Simulation summary

We ran r²SCAN on the CaAl2O4(101) surface in #11 (terminated by AlO over AlO3) and found that its surface formation energy is 1.22 J m-2.

When a (010)-oriented surface of C5A3 (Ca5Al6O14) (terminated by 2 O (out of CaO2) over half a plane of Al2O2, Ca (out of CaO2) and 2 O, from the bulk band edges) is calculated with r²SCAN, the conduction band minimum below the vacuum level is 1.67 eV.

When the Ti6GaN(3-2-12) surface in #148 (terminated by 2 Ti over Ti2GaN) is calculated with r²SCAN, the isotropic surface stress f (tensile positive) is 1.7 N/m.

We ran HSE on the ZnScInS4(011) surface in #74 (terminated by half a plane of In over Zn, from the bulk band edges) and found that its E_vac − E_VBM is 5.80 eV.